| compound | symmetry | case | functional | remark | result |
|---|---|---|---|---|---|
| 4H-SiC | P63mc | In on C's site, 4H polytype, hexagonal (h) C site, charge +1, 2 unpaired electrons, no free-carrier scattering, 1e20 defects/cm³, 300 K, relaxation-time approximation | r2SCAN + T-matrix and Boltzmann transport | this method missed its lab check on dopants that give free carriers; the defect's scattering is probably a little low; leaves out scattering by the defect's spin or reorientation | phonon frequency (below which 50% of the heat is carried) 2.4 THz; phonon mean free path (below which 50% of the heat is carried) 370 nm |
| Cu(111) (clean surface) | - | reaction [CH3S]* + HfCp(NMe2)3 → NMe2* + [CH3S]Hf(C5H5)(NMe2)2 (HfCp(NMe2)3 = (cyclopentadienyl)tris(dimethylamido)hafnium) at a full inhibitor layer of methanethiol (bound by MeSH → CH3S* + ½ H2; 6.1 per nm²), less one molecule per cell,, 1.48 nm² supercell | rev-vdW-DF2//r2SCAN+rVV10 | not checked against measurements | transition-state energy (relative to the separated reactants) 0.94 eV; activation barrier (from the adsorbed state) 1.71 eV; reaction energy (from the separated reactants to the adsorbed products) 0.52 eV; reaction energy (from the separated reactants to the separated products) 1.19 eV |